r2SCAN predicts that intermetallic LaZnSn (space group #194) has a ρ_calc of 6.81 g cm⁻³, a formation energy ΔEcp relative to the most competing phases of -90 meV atom⁻¹, a cohesive energy of 3.64 eV/atom and a Fermi-level density of states of 0.14 per eV per atom.